Computed values

PBEsol gives V3Mn2Al in P4/mmm (remark: without LO-TO splitting) a highest phonon wavenumber at q = 0 (without LO–TO splitting) of 360 cm⁻¹.
PBEsol predicts that Sn₂HfSrO₆ in F4̄3m (remark: without LO-TO splitting) has a highest phonon wavenumber at q = 0 (without LO–TO splitting) of 836 cm⁻¹.
PBEsol predicts that Ni₂La₂O₇ in Fd3̄m (remark: without LO-TO splitting) has a highest phonon wavenumber at q = 0 (without LO–TO splitting) of 576 cm⁻¹.
EAM (force field) predicts that Pd₃Co₅ in Pmm2 (remark: without LO-TO splitting) has a highest phonon wavenumber at q = 0 (without LO–TO splitting) of 275 cm⁻¹.
LDA gives Al₄Au₃Co in P3̄m1 (remark: without LO-TO splitting) a highest phonon wavenumber at q = 0 (without LO–TO splitting) of 292 cm⁻¹.
SevenNet-0+D3(BJ) (machine-learned potential) predicts that CdPO₂F in P2₁/m (remark: doubtful: it relaxed to a cell whose proportions differ from the given one's by over 8%; without LO-TO splitting) has a highest phonon wavenumber at q = 0 (without LO–TO splitting) of 838 cm⁻¹.
MACE-MPA-0 (machine-learned potential) gives As₂Sb₂Se₃Te₃ in Pm (remark: doubtful: it relaxed to a cell whose proportions differ from the given one's by over 8%; without LO-TO splitting) a highest phonon wavenumber at q = 0 (without LO–TO splitting) of 227 cm⁻¹.
PET-MAD-S 1.6 (machine-learned potential) predicts that GaBPAs in Pmm2 (remark: without LO-TO splitting) has a highest phonon wavenumber at q = 0 (without LO–TO splitting) of 648 cm⁻¹.
MACE-MPA-0 (machine-learned potential) predicts that Y₈AsPS₄ in Amm2 (remark: without LO-TO splitting) has a highest phonon wavenumber at q = 0 (without LO–TO splitting) of 307 cm⁻¹.
PET-OMat-S (machine-learned potential) predicts that MnPt₆Fe₅ in Cmmm (remark: without LO-TO splitting) has a highest phonon wavenumber at q = 0 (without LO–TO splitting) of 246 cm⁻¹.
PET-OMat-S (machine-learned potential) gives CoFeSn₂Zr₂ in P42₁2 (remark: without LO-TO splitting) a highest phonon wavenumber at q = 0 (without LO–TO splitting) of 235 cm⁻¹.
MACE-MPA-0 (machine-learned potential) predicts that GaNi₆Co in P4/mmm (remark: without LO-TO splitting) has a highest phonon wavenumber at q = 0 (without LO–TO splitting) of 260 cm⁻¹.
PET-OMAD-S (machine-learned potential) predicts that Al₂Ga₄As₃P₃ in P3m1 (remark: without LO-TO splitting) has a highest phonon wavenumber at q = 0 (without LO–TO splitting) of 441 cm⁻¹.
PET-OMat-S (machine-learned potential) gives MgVSbO6 in Cm (remark: without LO-TO splitting) a highest phonon wavenumber at q = 0 (without LO–TO splitting) of 907 cm⁻¹.
rVV10 gives C₁₀H₄Cl₅NO₂S in P1̄ (-1% uniaxial strain along [001]) (remark: without LO-TO splitting) a highest phonon wavenumber at q = 0 (without LO–TO splitting) of 3124 cm⁻¹.
PBEsol predicts that MgZn3Se4 in P-43m (remark: without LO-TO splitting) has a highest phonon wavenumber at q = 0 (without LO–TO splitting) of 297 cm⁻¹.
PET-OMat-S (machine-learned potential) predicts that Al₄Ag₃LiBa₂ in P4̄m2 (remark: without LO-TO splitting) has a highest phonon wavenumber at q = 0 (without LO–TO splitting) of 359 cm⁻¹.
PET-OMAD-S+D3(BJ) (machine-learned potential) gives C₃₈H₄₀Cl₆N₆O₂S₂ in P1̄ (at 2 GPa) (remark: without LO-TO splitting) a highest phonon wavenumber at q = 0 (without LO–TO splitting) of 3082 cm⁻¹.
PBEsol gives PtAs in P6₃/mmc (remark: without LO-TO splitting) a highest phonon wavenumber at q = 0 (without LO–TO splitting) of 193 cm⁻¹.
SevenNet-l3i5 (machine-learned potential) gives SnCuPd₂ in P4/mmm (at 2 GPa) (remark: without LO-TO splitting) a highest phonon wavenumber at q = 0 (without LO–TO splitting) of 186 cm⁻¹.
MACE-MPA-0 (machine-learned potential) gives MnAgPO₅ in P1̄ (remark: without LO-TO splitting) a highest phonon wavenumber at q = 0 (without LO–TO splitting) of 904 cm⁻¹.
PBEsol predicts that LuHgPb in P63/mmc (remark: without LO-TO splitting) has a highest phonon wavenumber at q = 0 (without LO–TO splitting) of 125 cm⁻¹.
PET-OMAD-S (machine-learned potential) gives AlScMgTe₄ in I4̄ (remark: without LO-TO splitting) a highest phonon wavenumber at q = 0 (without LO–TO splitting) of 317 cm⁻¹.
GFN1-xTB (tight binding) predicts that In₈N₇Sb in P4̄m2 (remark: without LO-TO splitting) has a highest phonon wavenumber at q = 0 (without LO–TO splitting) of 444 cm⁻¹.
HSE12s gives WNiSb₂ in P6₃/mmc (remark: without LO-TO splitting) a highest phonon wavenumber at q = 0 (without LO–TO splitting) of 232 cm⁻¹.
SevenNet-l3i5 (machine-learned potential) predicts that TaZrSr₂O₆ in Fm3̄m (remark: without LO-TO splitting) has a highest phonon wavenumber at q = 0 (without LO–TO splitting) of 777 cm⁻¹.
LDA gives Se₂F in C2/m (remark: without LO-TO splitting) a highest phonon wavenumber at q = 0 (without LO–TO splitting) of 311 cm⁻¹.
PBEsol gives VMoP2 in P63/mmc (remark: without LO-TO splitting) a highest phonon wavenumber at q = 0 (without LO–TO splitting) of 451 cm⁻¹.
PET-OMAD-S (machine-learned potential) gives AlInTe₂ in R3̄m (remark: without LO-TO splitting) a highest phonon wavenumber at q = 0 (without LO–TO splitting) of 250 cm⁻¹.
r²SCAN gives Pt3Ni4Cu in I4/mmm (remark: doubtful; without LO-TO splitting) a highest phonon wavenumber at q = 0 (without LO–TO splitting) of 245 cm⁻¹.
r2SCAN+D3(BJ) predicts that C₃H₆N₆O₅ in P2₁/c (remark: without LO-TO splitting) has a highest phonon wavenumber at q = 0 (without LO–TO splitting) of 3621 cm⁻¹.
GFN1-xTB (tight binding) predicts that Pb₅Se₄Te in P3̄m1 (remark: without LO-TO splitting) has a highest phonon wavenumber at q = 0 (without LO–TO splitting) of 187 cm⁻¹.